DFT results

- Pd3GeBi2 (Cmc21, No. 36): r²SCAN real dielectric function ε1(633 nm) -7.2, imaginary permittivity ε″ at 633 nm 24
- LiTlRuCl6 (P312, No. 149): r²SCAN+rVV10 shifted to the HSE06 gap static refractive index n(0) 2.28, ion-clamped dielectric constant 5.19, real part of the complex refractive index at 589 nm 2.60, long-wavelength birefringence 0.018, double refraction for 589 nm light 1.435, energy at which direct absorption first reaches 1 per micrometre 1.51 eV